Sn7Si (I-42m) by GFN1-xTB (tight binding) (remark: doubtful) -> mean atomic volume 21 A^3/atom
InGa2B2P5 (R3m) by r2SCAN+SOC -> mean atomic volume 18 A^3/atom
RbHgBiBr6 (P312) by PBEsol+D3(BJ) -> mean high-frequency relative permittivity 3.803, directionally averaged long-wavelength refractive index 1.950, birefringence (ne − no) -0.263
Li6S2Se (I4/mmm) by DFT-PBEsol -> incompressibility 40 GPa